Relaxed structures from a DFT study of Hf on In's site near the interface of amorphous HfO2 on amorphous In2O3

They can include metastable forms and reference structures, such as a clean host or a free molecule. Learned potentials proposed many of the starting structures, and made any amorphous part.

A periodic cell (Hf41In51O158, net moment 1 μB), relaxed in r2SCAN:
250
Lattice="11 0 0 0 11 0 0 0 26.2338" pbc="T T T"
O 10.885 9.49 0.004
Hf 7.72 8.141 0.2
O 5.841 9.479 0.246
Hf 5.569 5.491 0.296
O 9.526 7.152 0.264
O 10.971 4.579 0.403
O 3.878 6.458 0.505
In 9.832 0.233 0.632
O 1.058 0.83 0.569
In 1.799 5.691 0.562
O 7.722 0.875 0.737
O 2.7 3.678 0.988
O 2.781 9.672 1.12
In 5.716 0.349 1.385
In 0.743 2.908 1.406
In 4.316 8.294 1.391
O 3.765 1.273 1.588
O 6.477 7.195 1.601
O 8.678 9.349 1.646
O 9.893 1.99 1.89
In 10.729 8.326 1.885
In 7.91 2.865 2.006
O 5.554 4.627 2.08
O 1.517 7.242 2.074
In 2.112 0.154 2.452
O 6.079 2.035 2.623
In 4.179 3.078 2.683
O 0.976 4.744 2.887
O 8.174 4.699 3.135
O 0.175 10.202 3.089
O 5.624 10.168 3.224
O 1.335 1.944 3.295
In 7.519 9.23 3.328
In 6.314 6.045 3.443
O 4.305 7.443 3.384
In 10.125 5.352 3.597
O 10.047 7.463 3.742
In 2.354 6.423 3.778
In 10.261 1.421 3.936
O 8.223 1.967 4.039
O 3.47 4.509 4.165
O 7.164 7.615 4.473
O 2.683 10.531 4.496
In 6.325 0.955 4.565
O 4.33 2.005 4.64
In 1.541 3.598 4.64
O 10.375 3.431 4.794
In 4.265 9.025 4.837
O 7.928 10.463 4.937
In 0.799 9.553 5.024
In 8.134 3.712 5.241
O 2.259 8.017 5.257
O 6.319 5.082 5.382
O 1.263 5.565 5.564
In 8.942 7.534 5.638
O 9.183 5.498 5.691
O 10.716 0.521 5.773
In 4.755 3.727 5.816
In 3.228 0.839 6.116
O 6.679 2.458 6.189
O 5.127 10.702 6.16
O 1.751 2.45 6.373
O 10.385 8.896 6.473
O 4.623 7.922 6.641
In 8.979 10.515 6.689
In 10.736 4.925 6.979
In 2.622 6.709 6.981
In 6.014 6.35 7.177
O 7.594 7.926 7.192
O 4.17 5.19 7.274
Hf 0.345 1.574 7.54
O 4.168 2.336 7.458
O 9.89 3.019 7.613
O 1.856 10.932 7.617
In 6.013 1.407 7.86
In 5.737 9.342 7.89
O 1.55 4.96 8.132
O 7.423 10.8 8.099
O 10.092 6.44 8.295
O 10.179 0.111 8.401
In 3.006 3.633 8.601
O 7.313 5.141 8.6
O 1.712 7.666 8.57
In 0.387 9.236 8.589
O 4.713 10.97 9
In 8.286 7.163 9.083
O 5.949 7.631 9.108
O 1.456 2.132 9.306
In 8.725 3.512 9.38
In 2.682 0.325 9.621
O 6.638 2.393 9.601
In 0.709 6.046 9.701
O 9.572 8.862 9.685
In 8.624 10.806 10.01
O 10.421 4.42 10.125
O 4.073 4.164 10.234
In 6.058 4.49 10.187
O 1.367 9.957 10.432
O 9.344 1.801 10.645
O 6.664 10 10.847
In 5.587 0.831 10.867
In 0.354 2.869 11.114
O 7.933 7.304 11.179
In 5.681 8.003 11.167
O 3.6 1.161 11.334
O 7.83 4.255 11.333
O 3.577 7.419 11.252
O 0.478 7.139 11.44
O 1.699 4.693 11.549
O 5.746 5.903 11.739
In 9.705 8.26 11.807
In 2.007 8.587 11.875
In 3.672 5.416 11.989
O 9.041 10.275 12.062
O 6.741 1.187 12.507
In 8.29 2.583 12.456
O 0.963 1.571 12.745
In 7.676 5.873 12.748
O 10.239 3.666 12.911
In 0.226 5.497 12.925
In 3.039 2.255 13.056
O 4.479 3.696 13.135
O 5.847 8.655 13.2
In 7.196 10.248 13.217
O 0.224 9.037 13.287
O 9.513 6.789 13.405
In 10.487 10.976 13.35
O 3.14 9.074 13.556
O 9.277 1.556 14.033
O 7.221 3.486 14.194
O 1.628 3.907 14.233
O 3.986 6.088 14.167
O 3.663 1.014 14.605
Hf 0.136 2.649 14.617
O 6.723 6.023 14.588
O 0.793 6.422 14.729
Hf 4.539 8.094 14.725
O 8.764 9.298 14.67
Hf 5.417 4.317 14.818
In 2.258 10.431 14.828
O 6.904 0.35 15.148
O 0.514 0.541 15.15
Hf 10.455 8.019 15.124
Hf 2.441 5.505 15.523
Hf 7.949 2.203 15.63
O 9.699 3.632 15.667
O 1.214 8.822 15.718
O 3.609 3.861 15.942
O 6.193 8.43 15.852
O 3.874 9.752 16.087
Hf 4.938 0.624 16.195
O 5.912 2.602 16.27
O 9.244 6.535 16.267
O 3.357 7.18 16.34
Hf 7.162 6.835 16.452
Hf 8.093 10.065 16.478
O 9.148 0.824 16.599
O 0.905 2.446 16.616
O 5.713 5.361 16.72
O 10.061 9.368 16.895
Hf 9.41 4.742 17.294
Hf 0.101 0.76 17.403
O 1.746 5.06 17.371
Hf 2.286 8.522 17.385
O 8.053 3.233 17.485
O 6.263 10.72 17.479
O 3.672 1.171 17.628
Hf 2.584 3.126 17.649
O 7.853 8.368 17.766
O 1.536 10.415 17.872
Hf 6.255 3.986 18.01
O 0.674 7.486 18.134
O 7.666 5.617 18.251
O 4.413 3.44 18.561
O 10.621 4.452 18.795
Hf 9.929 8.616 18.803
O 8.496 10.375 18.82
O 10.091 1.555 19.041
O 1.508 1.668 18.962
Hf 6.585 9.67 19.118
O 3.179 9.037 19.206
Hf 2.935 0.15 19.369
Hf 1.222 5.825 19.368
O 5.849 7.833 19.372
O 2.141 3.89 19.637
O 3.164 6.261 19.575
O 9.084 7.176 19.898
O 4.975 10.716 19.904
Hf 0.25 2.922 20.133
O 6.151 4.46 20.088
Hf 7.163 6.396 20.209
O 10.52 9.887 20.242
Hf 8.953 0.591 20.425
Hf 4.102 3.663 20.526
Hf 4.042 7.664 20.512
O 7.216 1.788 20.589
O 0.536 7.404 20.657
O 3.68 1.697 20.783
O 7.194 10.232 21.056
O 0.3 4.9 21.189
O 1.945 10.74 21.211
O 9.592 2.479 21.343
O 8.443 5.125 21.293
Hf 5.632 0.766 21.528
O 5.496 6.638 21.51
Hf 0.866 9.085 21.725
Hf 7.464 3.477 21.826
Hf 9.921 6.518 21.832
O 1.1 2.454 21.992
O 3.207 4.715 21.983
O 7.815 7.589 21.98
O 5.386 2.841 22.149
O 2.809 8.049 22.055
O 9.341 0.108 22.37
O 10.03 8.513 22.633
O 4.271 10.915 22.726
Hf 2.482 1.049 22.818
Hf 8.06 9.544 22.874
Hf 1.332 4.432 23.021
O 6.478 4.766 23.201
O 0.658 6.444 23.218
Hf 10.244 1.77 23.284
Hf 6.514 6.788 23.37
O 6.801 0.307 23.516
O 8.224 2.764 23.512
Hf 4.457 4.384 23.61
O 6.174 8.818 23.635
O 0.825 0.582 23.824
O 3.002 2.81 23.809
O 1.174 9.024 23.817
O 9.213 6.273 23.883
O 10.767 3.639 24.004
O 4.59 6.417 23.985
Hf 2.645 7.296 24.014
O 2.511 5.216 24.508
Hf 5.043 10.293 24.532
Hf 10.485 7.859 24.677
O 8.596 9.004 24.789
O 3.149 0.417 24.862
O 3.54 8.901 24.923
O 9.368 1.105 25.018
Hf 7.438 1.75 25.09
In 9.399 4.734 25.303
O 6.92 6.543 25.407
O 4.98 3.869 25.506
O 5.487 1.124 25.573
O 1.288 7.367 25.607
Hf 1.79 10.08 25.553
In 3.539 2.236 25.871
O 7.836 3.595 26.174

A periodic cell (Hf41In51O158, charge +1), relaxed in r2SCAN:
250
Lattice="11 0 0 0 11 0 0 0 26.2338" pbc="T T T"
Hf 7.726 8.15 0.21
O 5.846 9.497 0.246
Hf 5.561 5.484 0.344
O 9.531 7.184 0.31
O 10.931 4.563 0.463
In 1.799 5.618 0.461
In 9.8 0.23 0.59
O 1.106 0.812 0.592
O 3.851 6.43 0.597
O 7.726 0.915 0.71
O 2.678 3.645 1.044
O 2.704 9.548 1.187
In 5.797 0.338 1.412
In 4.389 8.307 1.368
In 0.727 2.848 1.463
O 3.827 1.238 1.624
O 8.651 9.437 1.609
O 6.476 7.237 1.656
O 9.896 1.884 1.921
In 10.732 8.44 1.861
In 7.976 2.909 2.006
O 5.585 4.615 2.129
O 1.069 6.818 2.249
In 2.166 0.118 2.478
O 6.179 2.017 2.667
In 4.239 3.047 2.7
O 8.28 4.889 2.691
O 0.625 4.307 3.055
In 10.141 5.646 3.095
O 0.258 10.137 3.114
O 4.193 7.541 3.345
O 5.751 10.152 3.258
O 1.35 1.826 3.387
In 6.574 5.941 3.438
In 7.653 9.118 3.385
O 9.695 7.661 3.621
In 2.427 6.432 3.809
In 10.287 1.351 3.958
O 8.38 2.229 4.089
O 3.474 4.486 4.116
O 2.763 10.544 4.538
In 6.424 0.967 4.561
O 7.062 7.585 4.586
O 4.412 2.013 4.663
In 1.601 3.526 4.7
In 4.337 9.052 4.817
O 8.088 10.576 4.833
In 0.86 9.583 5.088
O 9.399 5.386 5.336
O 2.26 8.036 5.269
O 6.495 4.992 5.435
O 1.391 5.56 5.52
O 10.671 2.98 5.57
O 10.765 0.381 5.742
In 8.36 3.575 5.667
In 8.975 7.376 5.681
In 4.842 3.727 5.81
In 3.314 0.839 6.169
O 6.769 2.332 6.237
O 5.181 10.685 6.168
O 10.373 8.826 6.444
O 1.968 2.478 6.505
O 4.607 7.948 6.645
In 8.942 10.385 6.699
In 10.81 4.907 6.853
In 2.636 6.744 6.975
In 6.007 6.383 7.149
O 4.176 5.222 7.182
O 7.625 7.935 7.165
Hf 0.216 1.712 7.305
O 4.299 2.39 7.481
O 1.797 10.981 7.585
O 9.582 3.104 7.679
In 6.062 1.406 7.94
In 5.656 9.381 7.932
O 1.52 5.003 8.107
O 9.972 6.367 8.112
O 7.403 10.75 8.108
O 10.127 0.206 8.314
In 2.955 3.614 8.514
O 1.624 7.711 8.498
O 7.248 5.18 8.606
In 0.411 9.379 8.553
O 4.642 0.005 8.998
In 8.256 7.194 9.063
O 5.941 7.667 9.081
O 1.346 2.206 9.226
In 8.698 3.607 9.487
In 2.597 0.446 9.598
In 0.589 6.138 9.583
O 9.592 8.884 9.623
O 6.599 2.392 9.687
In 8.626 10.851 9.995
O 3.997 4.279 10.131
In 5.991 4.491 10.185
O 10.399 4.537 10.219
O 1.361 10.006 10.412
O 9.332 1.842 10.67
O 6.625 10.03 10.809
In 5.517 0.838 10.916
In 0.343 2.893 11.102
O 7.935 7.334 11.141
In 5.654 8.036 11.147
O 3.555 7.454 11.208
O 3.537 1.27 11.303
O 7.77 4.272 11.358
O 0.485 7.14 11.386
O 1.718 4.608 11.645
O 5.72 5.944 11.705
In 9.715 8.279 11.77
In 1.993 8.617 11.851
In 3.644 5.448 11.963
O 9.029 10.283 12.023
O 6.723 1.177 12.519
In 8.26 2.593 12.482
O 0.924 1.575 12.739
In 7.642 5.925 12.73
O 10.21 3.67 12.925
In 0.197 5.499 12.878
In 2.978 2.341 13.075
O 4.49 3.724 13.1
O 5.846 8.658 13.18
O 0.22 9.046 13.247
In 7.197 10.251 13.223
O 9.498 6.813 13.367
In 10.459 10.979 13.352
O 3.139 9.096 13.529
O 9.247 1.548 14.042
O 3.955 6.109 14.145
O 7.201 3.474 14.21
O 1.624 3.876 14.268
O 3.648 1.044 14.586
Hf 0.107 2.65 14.619
O 6.7 6.025 14.57
O 8.77 9.329 14.639
O 0.771 6.412 14.697
Hf 4.524 8.107 14.713
Hf 5.405 4.319 14.807
In 2.249 10.452 14.804
O 0.498 0.546 15.15
Hf 10.443 8.016 15.103
O 6.888 0.349 15.152
Hf 2.425 5.513 15.511
Hf 7.933 2.199 15.651
O 9.674 3.624 15.682
O 1.2 8.827 15.691
O 6.198 8.437 15.823
O 3.607 3.876 15.937
O 3.86 9.762 16.065
Hf 4.922 0.634 16.183
O 9.224 6.529 16.25
O 5.898 2.602 16.285
O 3.346 7.192 16.328
Hf 7.149 6.835 16.446
Hf 8.075 10.057 16.471
O 9.136 0.81 16.607
O 0.889 2.457 16.625
O 5.709 5.363 16.712
O 10.031 9.324 16.875
Hf 9.393 4.743 17.303
Hf 0.092 0.775 17.402
O 1.746 5.074 17.372
Hf 2.268 8.535 17.368
O 8.04 3.232 17.507
O 6.244 10.717 17.476
O 3.657 1.175 17.624
Hf 2.576 3.135 17.646
O 7.824 8.364 17.768
O 1.518 10.42 17.866
Hf 6.239 3.992 18.012
O 0.671 7.494 18.142
O 7.653 5.623 18.256
O 4.399 3.448 18.569
O 10.613 4.463 18.804
Hf 9.911 8.617 18.799
O 8.489 10.368 18.817
O 10.081 1.559 19.042
O 1.501 1.674 18.966
Hf 6.572 9.672 19.115
O 3.163 9.032 19.197
Hf 2.924 0.154 19.364
Hf 1.218 5.833 19.372
O 5.837 7.835 19.387
O 2.128 3.896 19.646
O 3.166 6.244 19.613
O 9.077 7.181 19.91
O 4.959 10.713 19.908
Hf 0.241 2.927 20.13
O 6.137 4.469 20.098
Hf 7.152 6.401 20.218
O 10.513 9.883 20.243
Hf 8.944 0.589 20.423
Hf 4.086 3.681 20.532
Hf 4.033 7.674 20.517
O 7.208 1.79 20.597
O 0.536 7.402 20.678
O 3.678 1.706 20.783
O 7.186 10.23 21.056
O 0.289 4.905 21.209
O 1.94 10.745 21.214
O 9.591 2.475 21.341
O 8.431 5.131 21.307
Hf 5.619 0.772 21.521
O 5.487 6.647 21.53
Hf 0.856 9.094 21.729
Hf 7.449 3.483 21.829
Hf 9.912 6.523 21.841
O 1.1 2.462 21.999
O 3.199 4.713 22.022
O 7.812 7.584 22.004
O 2.807 8.059 22.071
O 5.374 2.848 22.163
O 9.335 0.104 22.368
O 10.029 8.513 22.649
O 4.263 10.922 22.733
Hf 2.476 1.053 22.822
Hf 8.052 9.543 22.875
Hf 1.323 4.432 23.024
O 6.469 4.764 23.233
Hf 10.244 1.768 23.271
O 0.654 6.447 23.253
Hf 6.494 6.79 23.387
O 6.79 0.31 23.516
O 8.233 2.776 23.503
Hf 4.456 4.369 23.636
O 6.17 8.82 23.65
O 0.824 0.575 23.82
O 3.001 2.801 23.843
O 1.176 9.014 23.837
O 9.214 6.271 23.916
O 10.779 3.627 24.029
O 4.567 6.41 24.006
Hf 2.642 7.307 24.019
O 2.485 5.215 24.549
Hf 5.046 10.312 24.53
Hf 10.484 7.853 24.688
O 8.597 8.998 24.796
O 3.15 0.398 24.886
O 9.36 1.111 24.999
O 3.55 8.89 24.957
Hf 7.425 1.763 25.074
In 9.393 4.699 25.297
O 6.882 6.558 25.443
O 5.482 1.132 25.584
O 4.947 3.881 25.555
Hf 1.804 10.059 25.572
O 1.297 7.39 25.665
In 3.526 2.212 25.903
O 7.825 3.587 26.15
O 10.88 9.511 26.223

A periodic cell (Hf41In51O158, charge +1), relaxed in r2SCAN:
250
Lattice="11 0 0 0 11 0 0 0 26.2338" pbc="T T T"
O 10.879 9.496 0.022
Hf 7.714 8.146 0.201
Hf 5.58 5.476 0.307
O 9.519 7.161 0.276
O 5.829 9.479 0.266
O 10.958 4.584 0.427
In 1.797 5.69 0.548
O 3.885 6.439 0.526
In 9.819 0.236 0.624
O 1.054 0.832 0.58
O 7.712 0.884 0.743
O 2.696 3.677 1
O 2.775 9.668 1.132
In 5.709 0.349 1.39
In 0.739 2.906 1.409
In 4.306 8.286 1.379
O 3.761 1.273 1.599
O 6.492 7.2 1.627
O 8.673 9.358 1.657
O 9.891 1.985 1.894
In 10.721 8.325 1.888
In 7.907 2.854 2.009
O 5.556 4.62 2.098
O 1.505 7.236 2.078
In 2.107 0.151 2.453
O 6.075 2.03 2.635
In 4.172 3.077 2.686
O 0.982 4.745 2.903
O 0.182 10.191 3.115
O 8.175 4.683 3.154
O 5.629 10.168 3.242
O 1.338 1.941 3.303
In 7.509 9.201 3.324
In 6.329 6.032 3.449
O 4.295 7.449 3.384
In 10.126 5.341 3.596
O 10.016 7.448 3.735
In 2.351 6.42 3.775
In 10.267 1.404 3.93
O 8.228 1.942 4.043
O 3.468 4.511 4.175
O 7.145 7.607 4.498
O 2.696 10.525 4.498
In 6.332 0.941 4.556
O 4.328 2.007 4.642
In 1.534 3.597 4.649
O 10.37 3.418 4.779
In 4.272 9.022 4.833
O 7.935 10.43 4.938
In 0.818 9.559 5.046
In 8.155 3.691 5.248
O 2.264 8.01 5.266
O 6.329 5.072 5.391
O 1.255 5.563 5.575
In 8.94 7.52 5.634
O 9.192 5.487 5.709
O 10.72 0.508 5.77
In 4.758 3.727 5.814
In 3.231 0.844 6.105
O 6.682 2.45 6.175
O 5.142 10.709 6.151
O 1.747 2.447 6.376
O 10.386 8.878 6.468
O 4.64 7.926 6.633
In 8.988 10.503 6.683
In 10.736 4.926 7.012
In 2.62 6.692 6.982
In 6.02 6.343 7.173
O 7.609 7.913 7.203
O 4.177 5.19 7.271
O 4.172 2.335 7.449
Hf 0.343 1.562 7.54
O 9.87 3 7.58
O 1.862 10.918 7.574
In 6.011 1.384 7.824
In 5.76 9.326 7.884
O 1.562 4.948 8.134
O 7.432 10.792 8.085
O 10.11 6.446 8.327
O 10.19 0.082 8.392
In 3.001 3.607 8.605
O 7.308 5.131 8.591
O 1.717 7.642 8.569
In 0.361 9.18 8.595
O 4.717 10.948 8.951
In 8.288 7.14 9.098
O 5.944 7.611 9.1
O 1.462 2.101 9.294
In 8.714 3.484 9.367
In 2.681 0.281 9.578
O 6.633 2.384 9.558
In 0.737 6.008 9.738
O 9.554 8.852 9.696
In 8.638 10.792 10.019
O 10.442 4.357 10.061
O 4.066 4.135 10.239
In 6.048 4.482 10.181
O 1.376 9.92 10.392
O 9.322 1.784 10.625
In 5.601 0.814 10.806
O 6.655 9.984 10.808
In 0.35 2.846 11.129
O 7.921 7.283 11.185
O 3.558 7.41 11.246
In 5.666 7.979 11.158
O 3.62 1.107 11.273
O 7.825 4.245 11.307
O 0.452 7.137 11.447
O 1.68 4.725 11.523
O 5.733 5.884 11.737
In 9.684 8.253 11.827
In 1.984 8.583 11.879
In 3.656 5.412 11.996
O 9.002 10.267 12.074
In 8.28 2.577 12.441
O 6.709 1.198 12.473
O 1.032 1.647 12.771
In 7.666 5.848 12.758
O 10.213 3.674 12.884
In 3.086 2.192 12.988
In 0.227 5.498 12.962
O 4.441 3.694 13.135
O 5.825 8.649 13.177
In 7.125 10.262 13.193
O 0.212 9.015 13.299
O 9.494 6.779 13.423
O 3.131 9.067 13.549
In 10.259 10.825 13.627
O 9.259 1.587 14.033
O 7.199 3.483 14.177
O 3.979 6.095 14.172
O 1.549 4.025 14.258
O 3.672 1.002 14.583
Hf 0.148 2.66 14.584
O 6.705 6.018 14.594
O 8.801 9.38 14.646
Hf 4.529 8.105 14.733
Hf 5.395 4.317 14.821
O 0.79 6.469 14.756
In 2.245 10.441 14.797
O 6.89 0.352 15.136
O 0.512 0.557 15.162
Hf 10.46 7.991 15.16
Hf 2.434 5.522 15.537
Hf 7.939 2.216 15.631
O 9.684 3.626 15.661
O 1.198 8.863 15.727
O 6.227 8.453 15.811
O 3.586 3.863 15.935
O 3.865 9.764 16.077
Hf 4.922 0.632 16.197
O 5.898 2.611 16.266
O 9.213 6.529 16.269
O 3.356 7.209 16.344
Hf 7.142 6.833 16.464
Hf 8.06 10.064 16.494
O 9.14 0.812 16.585
O 0.906 2.467 16.6
O 5.691 5.36 16.725
O 10.015 9.317 16.89
Hf 9.396 4.734 17.291
Hf 0.098 0.8 17.412
O 1.747 5.078 17.386
Hf 2.273 8.547 17.387
O 8.039 3.229 17.49
O 6.247 10.729 17.482
O 3.648 1.176 17.623
Hf 2.571 3.141 17.654
O 7.811 8.367 17.78
O 1.498 10.428 17.895
Hf 6.241 3.988 18.018
O 0.666 7.497 18.127
O 7.649 5.615 18.256
O 4.4 3.441 18.566
O 10.611 4.463 18.793
Hf 9.919 8.622 18.818
O 8.482 10.381 18.814
O 10.071 1.575 19.042
O 1.49 1.691 18.959
Hf 6.567 9.68 19.13
O 3.167 9.054 19.207
Hf 2.918 0.166 19.377
Hf 1.21 5.839 19.371
O 5.828 7.846 19.384
O 2.127 3.904 19.649
O 3.152 6.271 19.587
O 9.065 7.185 19.904
O 4.959 10.734 19.907
Hf 0.233 2.94 20.141
O 6.132 4.471 20.095
Hf 7.145 6.405 20.212
O 10.497 9.904 20.254
Hf 8.94 0.599 20.428
Hf 4.084 3.679 20.531
Hf 4.025 7.678 20.518
O 7.202 1.798 20.596
O 0.513 7.424 20.652
O 3.662 1.71 20.791
O 7.182 10.242 21.061
O 0.281 4.914 21.195
O 1.927 10.755 21.215
O 9.577 2.488 21.35
O 8.424 5.137 21.3
Hf 5.616 0.782 21.531
O 5.479 6.649 21.517
Hf 0.848 9.1 21.731
Hf 7.448 3.488 21.834
Hf 9.904 6.529 21.837
O 1.085 2.467 22.001
O 3.191 4.726 21.998
O 7.801 7.598 21.99
O 2.79 8.066 22.059
O 5.369 2.853 22.157
O 9.324 0.12 22.377
O 10.016 8.522 22.642
O 4.259 10.923 22.733
Hf 2.467 1.059 22.824
Hf 8.05 9.554 22.881
Hf 1.317 4.443 23.027
O 6.463 4.775 23.215
O 0.65 6.458 23.22
Hf 10.232 1.781 23.287
Hf 6.492 6.797 23.373
O 6.788 0.32 23.527
O 8.212 2.782 23.523
Hf 4.443 4.39 23.619
O 6.168 8.828 23.652
O 0.811 0.591 23.83
O 2.99 2.817 23.821
O 1.161 9.034 23.825
O 9.209 6.28 23.896
O 10.758 3.647 24.019
O 4.569 6.425 23.988
Hf 2.631 7.305 24.012
O 2.492 5.224 24.525
Hf 5.03 10.303 24.534
Hf 10.476 7.866 24.682
O 8.594 9.02 24.801
O 3.136 0.419 24.871
O 3.531 8.903 24.934
O 9.353 1.119 25.024
Hf 7.424 1.759 25.089
In 9.391 4.736 25.312
O 6.903 6.556 25.416
O 4.971 3.869 25.516
O 5.475 1.127 25.584
O 1.281 7.379 25.615
Hf 1.782 10.079 25.559
In 3.529 2.236 25.876
O 7.817 3.613 26.192

A periodic cell (Hf41In51O158, charge +1), relaxed in r2SCAN:
250
Lattice="11 0 0 0 11 0 0 0 26.2338" pbc="T T T"
O 10.885 9.514 0.028
Hf 7.718 8.16 0.209
Hf 5.568 5.501 0.324
O 9.521 7.17 0.268
O 5.837 9.491 0.263
O 10.976 4.595 0.445
O 3.88 6.473 0.533
In 9.831 0.259 0.625
O 1.07 0.849 0.584
In 1.79 5.726 0.6
O 7.726 0.904 0.752
O 2.714 3.701 0.997
O 2.787 9.699 1.125
In 5.725 0.372 1.387
In 0.764 2.922 1.427
In 4.314 8.317 1.407
O 3.779 1.291 1.589
O 6.518 7.211 1.658
O 8.672 9.365 1.669
O 9.92 1.99 1.898
In 10.711 8.362 1.911
In 7.942 2.858 2.057
O 5.56 4.631 2.104
O 1.5 7.302 2.092
In 2.125 0.166 2.462
O 6.086 2.047 2.657
In 4.166 3.089 2.698
O 1.053 4.815 2.91
O 0.182 10.228 3.146
O 8.233 4.691 3.15
O 5.628 10.175 3.219
O 1.393 1.971 3.311
In 7.482 9.166 3.322
O 4.261 7.504 3.387
In 6.463 5.955 3.455
In 10.168 5.351 3.639
O 9.985 7.459 3.731
In 2.36 6.453 3.781
In 10.31 1.4 3.935
O 8.262 1.918 4.071
O 3.493 4.528 4.206
In 6.328 0.921 4.537
O 7.118 7.588 4.528
O 2.68 10.541 4.51
O 4.267 1.989 4.632
O 10.423 3.442 4.658
In 1.562 3.621 4.682
In 4.255 9.032 4.855
O 7.898 10.374 4.962
In 0.813 9.608 5.103
O 2.25 8.029 5.29
In 8.285 3.592 5.412
O 6.416 4.999 5.398
O 1.248 5.559 5.629
In 8.934 7.537 5.621
O 10.753 0.555 5.805
In 4.806 3.684 5.796
O 9.284 5.511 5.791
In 3.15 0.867 6.116
O 6.632 2.379 6.142
O 5.106 10.674 6.147
O 1.664 2.545 6.505
O 10.353 8.896 6.504
O 4.659 7.865 6.629
In 9.028 10.616 6.649
In 2.66 6.673 6.958
In 10.763 4.862 7.137
In 6.052 6.27 7.14
O 9.46 2.904 7.166
O 7.638 7.797 7.247
O 4.213 5.136 7.263
O 4.165 2.279 7.428
O 1.794 10.92 7.579
In 5.983 1.282 7.762
Hf 0.286 1.725 7.753
In 5.822 9.237 7.854
O 7.454 10.729 8.061
O 1.662 5.024 8.18
O 10.179 0.139 8.442
O 7.276 5.062 8.549
O 1.654 7.683 8.478
In 3.033 3.572 8.586
In 0.376 9.287 8.572
O 10.056 5.986 8.792
O 4.777 10.841 8.928
O 10.757 3.312 9.148
In 8.282 7.053 9.148
O 5.942 7.55 9.126
In 8.655 3.333 9.202
O 1.746 1.962 9.366
O 6.596 2.333 9.496
In 2.779 0.144 9.553
O 9.587 8.783 9.68
In 0.945 6.127 9.774
In 8.633 10.71 10.015
In 6.064 4.44 10.159
O 4.079 4.055 10.27
O 1.403 9.873 10.408
O 9.216 1.694 10.631
In 5.674 0.754 10.755
O 6.691 9.921 10.82
In 0.43 2.77 11.057
O 7.947 4.242 11.16
O 3.505 7.327 11.24
O 7.905 7.252 11.223
In 5.665 7.911 11.171
O 3.714 0.846 11.323
O 1.572 4.71 11.367
O 0.47 7.13 11.505
O 5.743 5.801 11.752
In 9.68 8.215 11.84
In 1.989 8.585 11.934
In 3.64 5.341 11.984
O 8.996 10.215 12.094
In 8.279 2.555 12.361
O 6.684 1.192 12.477
O 10.252 3.646 12.689
O 1.127 1.678 12.758
In 7.679 5.771 12.769
In 3.21 2.045 12.91
In 0.225 5.486 12.985
O 4.396 3.67 13.14
O 5.804 8.626 13.167
In 7.1 10.242 13.18
O 0.201 9.006 13.33
O 9.492 6.727 13.426
O 3.139 9.059 13.578
In 10.208 10.793 13.668
O 9.29 1.621 13.981
O 7.219 3.547 14.083
O 1.497 4.109 14.221
O 3.984 6.081 14.164
Hf 0.184 2.652 14.531
O 3.696 0.978 14.598
O 6.698 6.047 14.595
O 8.797 9.361 14.673
Hf 5.38 4.345 14.807
O 0.804 6.516 14.754
Hf 4.541 8.096 14.752
In 2.255 10.442 14.824
O 6.911 0.366 15.12
O 0.515 0.558 15.13
Hf 10.481 8.009 15.187
Hf 2.426 5.54 15.537
Hf 7.954 2.249 15.56
O 9.712 3.664 15.577
O 6.229 8.47 15.819
O 1.213 8.878 15.752
O 3.573 3.878 15.915
O 3.879 9.766 16.099
Hf 4.941 0.642 16.204
O 5.912 2.643 16.2
O 9.232 6.552 16.267
O 3.361 7.212 16.344
O 9.148 0.86 16.544
Hf 7.157 6.853 16.463
Hf 8.074 10.102 16.506
O 0.923 2.466 16.551
O 5.694 5.377 16.716
O 10.047 9.396 16.909
Hf 9.425 4.741 17.246
Hf 0.103 0.805 17.399
O 8.053 3.256 17.414
O 1.73 5.086 17.373
Hf 2.297 8.558 17.408
O 6.265 10.752 17.482
O 3.669 1.2 17.62
Hf 2.574 3.155 17.644
O 7.838 8.39 17.768
O 1.524 10.449 17.889
Hf 6.261 4.007 18
O 0.665 7.516 18.118
O 7.671 5.624 18.238
O 4.411 3.472 18.541
O 10.609 4.469 18.773
Hf 9.934 8.646 18.825
O 8.485 10.411 18.807
O 1.496 1.715 18.932
O 10.081 1.587 19.026
Hf 6.576 9.697 19.135
O 3.184 9.082 19.217
Hf 2.931 0.188 19.38
Hf 1.205 5.855 19.367
O 5.839 7.861 19.373
O 2.138 3.925 19.635
O 3.14 6.315 19.557
O 9.064 7.213 19.902
O 4.976 10.757 19.905
Hf 0.241 2.958 20.131
O 6.147 4.485 20.073
Hf 7.155 6.418 20.208
O 10.502 9.929 20.256
Hf 8.951 0.618 20.427
Hf 4.099 3.691 20.518
Hf 4.032 7.691 20.521
O 7.213 1.816 20.59
O 0.508 7.452 20.64
O 3.668 1.729 20.78
O 7.198 10.256 21.057
O 0.288 4.935 21.176
O 1.931 10.776 21.209
O 9.589 2.505 21.339
O 8.434 5.154 21.294
Hf 5.634 0.798 21.54
O 5.489 6.663 21.507
Hf 0.857 9.119 21.738
Hf 7.457 3.506 21.832
Hf 9.905 6.552 21.84
O 1.094 2.49 21.992
O 3.204 4.741 21.975
O 7.808 7.611 21.993
O 5.381 2.871 22.143
O 2.79 8.081 22.054
O 9.332 0.142 22.376
O 10.021 8.543 22.643
O 4.262 10.942 22.727
Hf 2.476 1.083 22.822
Hf 8.056 9.575 22.886
Hf 1.325 4.466 23.019
O 6.469 4.795 23.204
O 0.655 6.477 23.205
Hf 10.238 1.804 23.287
Hf 6.5 6.815 23.378
O 6.79 0.34 23.512
O 8.219 2.794 23.516
Hf 4.446 4.417 23.612
O 6.171 8.848 23.642
O 0.819 0.615 23.827
O 3.004 2.837 23.813
O 1.164 9.052 23.831
O 9.214 6.297 23.9
O 10.765 3.674 24.014
O 4.573 6.452 23.974
Hf 2.633 7.324 24.019
O 2.507 5.242 24.503
Hf 5.037 10.321 24.533
Hf 10.479 7.886 24.689
O 8.595 9.036 24.804
O 3.147 0.447 24.867
O 3.533 8.928 24.929
O 9.362 1.136 25.022
Hf 7.439 1.794 25.105
In 9.41 4.766 25.336
O 6.891 6.576 25.425
O 4.985 3.899 25.51
O 5.493 1.146 25.58
O 1.278 7.375 25.612
Hf 1.791 10.11 25.563
In 3.546 2.262 25.875
O 7.849 3.616 26.206
